Calculated properties

r²SCAN+rVV10 predicts that C10H8I2F2N2Pt (P-1) (at 0.5 GPa) (remark: doubtful) has a hole effective mass m_h* harmonically averaged over directions of 2.232 m0.

r²SCAN predicts that CH2ClI (Pna21) (-1% biaxial strain in the (001) plane) has a hole effective mass m_h* harmonically averaged over directions of 2.599 m0.

r²SCAN+D3(BJ) gives C5FeO5 (C2/c) (remark: doubtful) a hole effective mass m_h* harmonically averaged over directions of 6.361 m0.

mBEEF gives zinc-blende MgSe a hole effective mass m_h* harmonically averaged over directions of 0.630 m0.